{"compound": "Li4Mo5O10", "space_group": "P-1, #2", "method": "DFT-r2SCAN", "crystallographic density Dx [g/cc]": 5.95, "E_compound − E_competing phases [meV/atom]": 49, "energy of cohesion [eV per atom]": 5.37}
{"compound": "calcium stannate (CaSnO3)", "space_group": "I4/mcm, #140", "method": "DFT-HSE06", "calculated lowest direct bandgap [eV]": 4.10, "crystallographic density Dx [g/cc]": 5.50, "E_compound − E_competing phases [meV/atom]": 65, "measured": "CaSnO3 (perovskite type, Pnma): density 5.572 g/cm³ (X-ray cell volume)"}
{"compound": "quadruple perovskite LaCu3Mn4O12", "method": "DFT-PBE", "maximum local moment m_max [Bohr magnetons]": 2.51, "magnetization [T]": 0.59, "absolute value of the spin polarization at EF [%]": 98, "energy by which FM order is favored over the best competing order [meV per magnetic atom]": 68}
{"compound": "Pd3As", "space_group": "I-4, #82", "method": "DFT-PBE", "formation energy from the elements [eV per atom]": -0.4}
{"compound": "BaLa2CoO5", "space_group": "I4/mcm, #140", "method": "DFT-r2SCAN", "maximum local moment m_max [Bohr magnetons]": 2.33, "magnetization [T]": 0.00, "energy by which FM order is favored over the best competing order [meV per magnetic atom]": -1}
{"compound": "NaCaOs4P4", "space_group": "P4/mmm, #123", "method": "r2SCAN+rVV10", "formation energy from the elements [eV per atom]": -0.6}
{"compound": "strontium metaborate (SrB2O4)", "space_group": "C2/c, #15", "method": "DFT-HSE06", "calculated lowest direct bandgap [eV]": 6.92}
{"compound": "Cu5Cd2O8", "space_group": "Immm", "method": "DFT-r2SCAN", "maximum local moment m_max [Bohr magnetons]": 0.36, "magnetization [T]": 0.14, "absolute value of the spin polarization at EF [%]": 4, "energy by which FM order is favored over the best competing order [meV per magnetic atom]": 7}
{"compound": "Mn7O6F2", "space_group": "Imm2, #44", "method": "r2SCAN+U", "crystallographic density Dx [g/cc]": 4.28, "E_compound − E_competing phases [meV/atom]": 92}
{"compound": "antifluorite lithium sulfide", "space_group": "Fm-3m, #225", "method": "DFT-r2SCAN", "high-frequency dielectric constant ε∞ (r2SCAN)": 3.63}
{"compound": "silver tetrabromomercurate (Ag2HgBr4)", "space_group": "Cmmm, #65", "method": "r2SCAN+rVV10", "elastic shear modulus [GPa]": 10, "Young's modulus of elasticity [GPa]": 28}
{"compound": "TlF2", "space_group": "P4/mmm, #123", "method": "DFT-HSE06", "calculated band gap Eg [eV]": 2.0}
{"compound": "ScNiP", "space_group": "P63/mmc", "method": "DFT (LDA)", "net magnetic moment μ [μ_B/atom]": 0.0}
{"compound": "CoPt2S4", "space_group": "Fd-3m, #227", "system": "double counting: fixed, kelvin: 600", "method": "PBEsol+DMFT at 600 K with a fixed double counting, paramagnetic", "charge gap of the paramagnetic DMFT solution [eV]": 0.0, "ratio of the DMFT effective mass to the band mass": 1.8, "Sommerfeld coefficient γ per formula unit from DMFT [mJ/(mol K²)]": 19.1, "maximum persistent local moment μ_loc (one Cartesian component, paramagnetic DMFT) [Bohr magnetons]": 0.7, "largest equal-time local moment along one axis in DMFT [Bohr magnetons]": 1.61}
{"compound": "RbSrBr3", "space_group": "Cmcm", "method": "DD-RSH-CAM with spin-orbit coupling", "calculated excess of the smallest direct bandgap over the fundamental bandgap at the DD-RSH-CAM level [eV]": 0.00}
{"compound": "sodium perrhenate (NaReO4)", "space_group": "I-4, #82", "method": "optB86b-vdW", "net magnetic moment μ [μ_B/atom]": 0.0}
{"compound": "Pb7As6O21Cl2", "space_group": "P63/m, #176", "method": "DFT-HSE06", "calculated band gap Eg [eV]": 4.0}
{"compound": "Cs2PbMgF6", "space_group": "Fm-3m, #225", "method": "DFT-PBE", "crystallographic density Dx [g/cc]": 5.41, "E_compound − E_competing phases [meV/atom]": 4, "energy of cohesion [eV per atom]": 4.15}
{"compound": "Ba2PdO2I2", "space_group": "I4/mmm, #139", "method": "r2SCAN+rVV10", "volume per atom [Å³/atom]": 26}
{"compound": "Tl2CrBr4", "space_group": "Cmce", "method": "r2SCAN+rVV10", "formation energy from the elements [eV per atom]": -1.0}
{"compound": "LiAgTe", "space_group": "F-43m, #216", "method": "DFT-r2SCAN", "calculated band gap Eg [eV]": 1.2}
{"compound": "perovskite RbMnF3", "space_group": "Pm-3m", "method": "r2SCAN+U", "calculated lowest direct bandgap [eV]": 4.53}
{"compound": "Hf3Ni3Sb4", "space_group": "I-43d, #220", "method": "r2SCAN+rVV10", "net magnetic moment μ [μ_B/atom]": 0.0}
{"compound": "TaOsSb", "space_group": "F-43m, #216", "method": "DFT-r2SCAN", "crystallographic density Dx [g/cc]": 13.78, "energy of cohesion [eV per atom]": 6.55}